Simulation summary

ZnPdMg3, film, in (110) orientation,, about 9 Å thick (on the ordered crystal's own axes) | PBEsol | work function φ 3.6 eV
Ir5Ta(100) surface [Cmmm], 7.7 Å film | PBEsol | work function φ 5.2 eV